Simulation summary

[r²SCAN] CuAlSn2As4 (space group I-4): average volume per atom = 24.8 Å³ per atom
[r²SCAN+rVV10] EuMgHg10Se4S8 (space group P1), (010) surface: specific surface energy = 0.34 J m-2
[r²SCAN] Lu3NbO7 (space group P1): ΔEf = -3.54 eV/atom
[r²SCAN] Li2SrBr4 (space group Imma): incompressibility = 21 GPa
[RPBE] LaNiGe3 (space group I4mm), (100) surface (remark: on (100), next to Ni): dissociative adsorption barrier of gas-phase H2 (RPBE) = 0.52 eV, transition-state energy ETS for dissociative adsorption of H2 with the RPBE functional = 0.52 eV
[r²SCAN] MgAu2 (space group I4/mmm), (110) surface: WF = 4.37 eV
[GGA-PBEsol] Rb3LaIrO6 (space group R-3c): net magnetization = 0.00 μB per atom
[r²SCAN] TaMn4Cu27 (space group R3m): ΔEf = 0.08 eV/atom
[r²SCAN+rVV10] TaNCl2 (space group C2/m): G-modulus = 21 GPa, modulus of elasticity = 51 GPa
[r²SCAN+rVV10] NaInGeSe4 (space group I-4): net magnetization = 0.00 μB per atom
[GGA-PBEsol] Nb2AuN (space group Cmcm): ΔEf = -0.78 eV/atom
[r²SCAN] In2SnS4 (space group Pnma): ΔEf = -0.66 eV/atom
[r²SCAN] Ca4Pt (space group P4/nbm): ΔEf = -0.46 eV/atom
[r²SCAN+rVV10] Rb4NaLa2TaO8 (space group Cmce): net magnetization = 0.00 μB per atom
[r²SCAN] Ca8Sn2Te9 (space group P-3m1): calculated density = 4.43 g/cm3, energy relative to competing phases = 34 meV/atom, E_coh = 3.91 eV/atom
[r²SCAN] Ti20Ga7Sn8 (space group Cmcm): calculated density = 6.46 g/cm3, energy relative to competing phases = 24 meV/atom, E_coh = 4.46 eV/atom, electronic density of states at the Fermi level N(EF) = 0.53 per eV per atom
[r²SCAN+rVV10, against HSE06's band edges] PbSn2I6 (space group P-31m), Tl on Pb's site (remark: relaxed again to a c axis 8% shorter than its try's): energy of the defect's acceptor level (E_VBM = 0) = 0.40 eV, trap depth of the deepest defect level, relative to the nearest band edge = 0.40 eV, defect-related photoluminescence (PL) peak energy = 1.51 eV, classical capture barrier = 1.19 eV
[r²SCAN] NdB3C3 (space group Pm-3n): G-modulus = 209 GPa, modulus of elasticity = 494 GPa
[r²SCAN] NiGaSn(01-18) surface (space group R-3m), non-spin-polarized: specific surface energy = 0.92 J m-2
[r²SCAN] ZrIrAs (space group Pnma), interstitial H: change in total magnetic moment of the cell on adding one H atom = 0.00 μ_B
[r²SCAN] BaSrBiInO6(001) surface (space group Pc) (remark: may be polar): specific surface energy = 1.05 J m-2
[r²SCAN+rVV10] SrAu2S2 (space group I41/amd): incompressibility = 46 GPa
[r²SCAN+U] TiV4O12 (space group P213): computed minimum direct band gap = 2.07 eV
[r²SCAN] Ti3GeSiN6(001) surface (space group P21/m): specific surface energy = 0.07 J m-2